Task: estimate the LDA result for the (100) surface of UFe4Sn2 (P42/mnm) (10.6 Å film).
Answer: work function 4.34 eV

Task: estimate the HISS result for a (100) film of Ti₆RuFe (about 11 Å thick ({110} on the underlying tetragonal axes), with Co for the outermost Fe).
Answer: work function 4.15 eV

Q: What does r2SCAN+D3(BJ) give for the Ca₂Mg₃Y (1 1 0) surface (P4/mmm) (8.1 Å film)?
A: The work function is 3.32 eV.

Task: estimate the LDA result for the CeCu₂Si₂ (1 0 0) surface (I4/mmm) (4.0 Å film).
Answer: work function 4.07 eV

Task: estimate the r2SCAN+D3(BJ)-ATM result for the Zr₅C₄N (0 0 1) surface (Immm) (16.4 Å film).
Answer: work function 3.11 eV

Task: estimate the HSE06 result for the NbPtSi (0 1 0) surface (Pnma) (7.6 Å film).
Answer: work function 4.56 eV

Task: estimate the r2SCAN result for the Ga₂SbS₄ (1 0 0) surface (I4/m) (7.2 Å film).
Answer: work function 5.62 eV

Task: estimate the r2SCAN result for Sc substituting for Zr (site 1 of 2) in a sheet of Zr4SnSe10 (12.5% Sc).
Answer: work function 6.27 eV

Task: estimate the PBEsol result for the (101) surface of Sc2BiO2 (I4/mmm) (3.5 Å film).
Answer: work function 3.73 eV

Q: What does r2SCAN give for the In₂Te (0 0 1) surface (C2/m) (18.5 Å film)?
A: The work function is 4.25 eV.

Q: What does HSE06 give for the Sc₂Ge (1 0 0) surface (P4/nmm) (10.1 Å film)?
A: The work function is 3.24 eV.

Task: estimate the r2SCAN+SOC result for the (10-10) surface of Sc2HfZn6 (P6/mmm) (19.3 Å film).
Answer: work function 4.21 eV

Task: estimate the PBEsol result for the LaHf₂Ir₂ (1 0 0) surface (I4/mmm) (6.7 Å film).
Answer: work function 3.80 eV

Q: What does HSE12 give for the LaPdAuSn₂ (1 0 0) surface (P4/nmm) (4.6 Å film)?
A: The work function is 4.24 eV.

Task: estimate the r2SCAN result for a (110) film of Zr₄FeAg (about 9 Å thick, with Ta for the outermost Zr).
Answer: work function 3.74 eV

Q: What does r2SCAN give for the Sc₃TiIr₄ (1 1 0) surface (P4/mmm) (10.9 Å film)?
A: The work function is 4.21 eV.

Task: estimate the HSE06 result for the Al (0 0 1) surface (P4₁32) (6.9 Å film).
Answer: work function 4.17 eV
As measured, Al (fcc, Fm-3m) has a work function of 4.41 eV ((001) face).

Q: What does PBEsol give for the (110) surface of V2IrTe6 (C2/m) (7.7 Å film)?
A: The work function is 4.76 eV.

Q: What does PBEsol give for a (100) film of BaMgAu2Zn (about 9 Å thick, with Cd for the outermost Au)?
A: The work function is 3.18 eV.

Q: What does r2SCAN give for the Ba₃Au₂Ge₄ (0 0 1) surface (C2/m) (9.0 Å film)?
A: The work function is 3.25 eV.

Task: estimate the LDA result for the Zr₂TiRuN₄ (1 0 0) surface (P2₁/m) (10.2 Å film).
Answer: work function 3.76 eV

Q: What does PBEsol give for a (110) film of ZrAg₄ (about 14 Å thick ({210} on the underlying cubic axes), with Au for the outermost Ag)?
A: The work function is 4.95 eV.

Task: estimate the HSE06 result for V_Te⁰ (next to 2 Hf and 1 Ti) in a sheet of Hf₂ZrTiTe₈ (36-atom cell).
Answer: work function 4.59 eV

Q: What does HISS give for a sheet of NbTe2 (P63/mmc) (1 layer)?
A: The work function is 4.80 eV.

Q: What does PBEsol give for the MoPd₅ (101̄0) surface (P6̄2m) (16.5 Å film)?
A: The work function is 4.88 eV.

Q: What does HSE06 give for the (110) surface of Ta3VW4 (P4/mmm) (4.5 Å film)?
A: The work function is 4.79 eV.

Q: What does HSE06 give for the MgCu₂In (1 1 0) surface (Fm3̄m) (11.1 Å film)?
A: The work function is 4.18 eV.

Q: What does LDA give for the Pt₃Au₂Cu₄ (1 0 0) surface (C2/m) (8.0 Å film)?
A: The work function is 5.29 eV.

Task: estimate the PBEsol result for the Sc₆Zn₅Si (0 1 0) surface (Cmmm) (14.0 Å film).
Answer: work function 3.93 eV

Task: estimate the MGGAC result for the (110) surface of HfPdAgIn (F-43m) (7.0 Å film).
Answer: work function 4.44 eV

Q: What does PBEsol give for the Rh₂Au₃Zn₄ (101̄0) surface (P3̄m1) (7.4 Å film)?
A: The work function is 4.69 eV.

Task: estimate the PBEsol result for the (101) surface of Sc5Cu4Al (P4/mmm) (12.6 Å film).
Answer: work function 3.67 eV